First-principles data

Compound, Symmetry, System, Functional, Result
Al3Sc, #221, "nitrogen diffusing interstitially, rate-limiting transition state for 3D diffusion, N with 2 Al and 2 Sc neighbors", r²SCAN, shortest N-Al interatomic distance 1.79 Å; shortest N-Sc interatomic distance 2.13 Å; separation of the nitrogen atom from the closest ideal N-neighboring aluminum lattice site 1.50 Å; jump length λ of the nitrogen atom 1.89 Å
Al, #225, "N bound to a monovacancy, N coordinated by 4 Al", r²SCAN, shortest N-Al interatomic distance 1.84 Å; offset of the nitrogen atom from the closest occupied aluminum site (perfect-crystal position) 1.67 Å; N displacement from the center of the nearest Al vacancy 3.2 Å